Simulation summary

Cr2Ba3O8 in R-3m, rhombohedral, substitutional Mn on the Cr site, 1 in 4 / vdW-DF2 (remark: doubtful: it includes the strain energy of another functional's geometry) / substitution energy 1.09 eV
Ni3Pt2Co2 in C2/m, monoclinic / EAM (force field) / shear modulus (Hill average) 59.89 GPa / Young's modulus (Hill average) 163.6 GPa / Poisson's ratio (Hill average) 0.366 / longitudinal speed of sound in a polycrystal 4.526 km/s / transverse speed of sound in a polycrystal 2.083 km/s / elastic Debye temperature 307.3 K
(10-10) Ti2WO6 surface in P-31m, trigonal, 17.2 Å film / HSEsol / calculated band gap 0.00 eV
Ga3In5Se5S3 in P3m1, trigonal, neutral In monovacancy (site 4 of 5), 48-atom cell / vdW-DF2 (remark: doubtful: the moment doesn't fit the electron count, so bands are partly filled on this k-mesh) / net spin moment of the cell 0.626 μB / largest spin moment on one atom 0.051 μB
wolframite-type InVO4 in P2/c / r²SCAN / calculated band gap 1.99 eV
Cu2ZnGeTe4 in I-42m, Pt substituting for Zn, 1 in 4 / r²SCAN-L (remark: doubtful: it includes the strain energy of another functional's geometry) / substitution energy 0.98 eV
Ni4Ti3 in R-3, rhombohedral / MGGAC / density of states within about 0.4 eV of the Fermi level 0.791 states/eV per atom
AlW4Nb5 in P4/mmm, tetragonal, neutral Al-on-W antisite (14-fold site), 40-atom cell, from the pure elements / optPBE-vdW (remark: doubtful: it includes the strain energy of another functional's geometry) / defect formation energy 0.13 eV
(110) Au8PdMg2 surface in C2/m, monoclinic, 11.6 Å film / PBEsol / calculated band gap 0.00 eV
Zn10Cu2La in P-1, triclinic, neutral Cu monovacancy, 26-atom cell / r²SCAN+D3(BJ)-ATM / density of states within about 0.4 eV of the Fermi level 0.350 states/eV per atom
Hg2ZnMgSeTe3 in Pmm2, orthorhombic / HSE06 (remark: doubtful: it includes the strain energy of another functional's geometry) / energy of mixing from MgZn3SeTe3 and MgHg3SeTe3 in the Pmm2 structure 6.088 meV/atom
Pd2Au6Al, (100) film, about 14 Å thick (on the ordered crystal's own axes), with Cu for the outermost Au / HISS+SOC / calculated band gap 0.00 eV
Al2ZnO4 in Cmcm, orthorhombic / HSE06+BSE / refractive index at 589 nm with excitons 1.911; vs measured: Al2ZnO4 (gahnite, Fd-3m): refractive index = 1.8 (at 589 nm, approximate value)
GaIn3As2SbP in C2, monoclinic / CAM-B3LYP / calculated band gap 2.79 eV
HfZrPdS6 in P1 / PBEsol / energy of formation -1.08 eV/atom
TiHfSe2Te2 in P3m1, trigonal, substitutional As on the Te site (site 1 of 4), 1 in 12 / r²SCAN+D3(BJ) / lattice constant a 3.738 Å / lattice constant c 25.80 Å / mean distance from the doped site to its 3 nearest neighbours 2.603 Å / change in volume per atom -0.693 %
HgMgTe2 in R3m, neutral Te-on-Hg antisite, 28-atom cell, from the pure elements / PBEsol (remark: doubtful) / defect formation energy 1.44 eV
SnGa2In in P4/nmm, tetragonal / r²SCAN-L (remark: doubtful) / density of states within about 0.2 eV of the Fermi level 0.531 states/eV per atom
Al2InBP4 in R3m, rhombohedral, neutral P-on-Al antisite (site 1 of 2), 32-atom cell / mTASK / calculated gap between filled and empty levels 0.000 eV
(100) Mg2BaAs2 surface in I4/mmm, tetragonal, 17.2 Å film / HSE06 / mean distance to the nearest neighbour 2.771 Å / distance between the film's outermost nuclei 15.44 Å / shortest distance between two atoms 2.507 Å
AgPd2Sr5 in Fmmm, orthorhombic, neutral N at an interstitial site, 32-atom cell, from the pure elements / r²SCAN / defect formation energy -0.87 eV
Ni2PdPt3Fe6 in P4/mmm, tetragonal, substitutional Cr on the Fe site (site 1 of 3), 4.17% Cr / r²SCAN / density of states within about 0.4 eV of the Fermi level 0.690 states/eV per atom / spin polarisation near the Fermi level -51.80 % / net spin moment of the cell 86.31 μB / largest spin moment on one atom 3.272 μB
NiCo3Mn4 in P4/mmm, tetragonal, neutral Ni-on-Mn antisite (next to 4 Co and 4 Ni), 32-atom cell / r²SCAN / mean outward shift of the defect site's first shell of neighbours -0.034 Å / largest shift of a host atom 0.051 Å
Pd2SeS3 in Pc, monoclinic / PBEsol+DMFT / largest lasting moment of a d shell in the paramagnet 0.000 μB / largest instantaneous moment of a d shell 0.832 μB
LaNi4Zn2 in I4/mmm, (101) surface, 11.7 Å film / HSE03 (remark: doubtful: it includes the strain energy of another functional's geometry) / surface energy 1.40 J/m2
SrCa2Zn2 in C2/m, Na substituting for Sr, 1 in 5 / PBEsol / substitution energy 0.34 eV
LaPtGaN in P4/nmm, neutral Pt vacancy, 32-atom cell / OFR2 / density of states within about 0.4 eV of the Fermi level 0.349 states/eV per atom
AlCd2AgS4 in I-42m, tetragonal / PBEsol / elastic constant C44 26.46 GPa / highest zone-centre vibration of the computed cell 423.1 cm⁻¹ / Poisson's ratio (Hill average) 0.369 / longitudinal speed of sound in a polycrystal 4.556 km/s / transverse speed of sound in a polycrystal 2.073 km/s / elastic Debye temperature 245.8 K
SnMnTl2Cl6 in R-3, rhombohedral, substitutional Cr on the Mn site, 1 in 4 / HSE06 (remark: not the ground state) / net spin moment of the cell 19 μB / largest spin moment on one atom 4.549 μB
TaHf2ScC4 in P2/m, monoclinic, neutral Sc-on-Ta antisite, 32-atom cell, from the pure elements / AM05 (remark: doubtful: it includes the strain energy of another functional's geometry) / defect formation energy 1.28 eV
Ti2Fe2RhPtAl2 in P-4m2, Sn substituting for Al, 1 in 8 / PBEsol / lattice constant a 4.208 Å / lattice constant c 6.042 Å / mean distance from the doped site to its 8 nearest neighbours 2.653 Å / change in volume per atom 1.792 %
(001) CoPSe surface in P213, cubic, 11.0 Å film / PET-OMat-S (machine-learned potential) / surface energy 0.96 J/m2